DFT results

compound & symmetry & functional & result \\
\hline
Ga2 Se5 & C2/m & an independent-particle absorption spectrum (r2SCAN, shifted to HSE06's gap) & theoretical height of the onset of absorption above the band gap 0.49 eV; birefringence at 589 nm 1.704; refractive index at 589 nm 3.89 \\
corundum (Al$_2$O$_3$) & - & an independent-particle absorption spectrum (r2SCAN, shifted to HSE06's gap) & theoretical height of the onset of absorption above the band gap 0.03 eV \\
As2 Ba2 Zn1 & Ibam & an independent-particle absorption spectrum (r2SCAN, shifted to HSE06's gap) & theoretical height of the onset of absorption above the band gap 0.23 eV; birefringence at 589 nm 0.321; refractive index at 589 nm 3.71 \\
Cu2MgGeTe3S & Cm & an independent-particle absorption spectrum (r2SCAN, shifted to HSE06's gap) & theoretical height of the onset of absorption above the band gap 0.18 eV; birefringence at 589 nm 0.639; refractive index at 589 nm 3.29 \\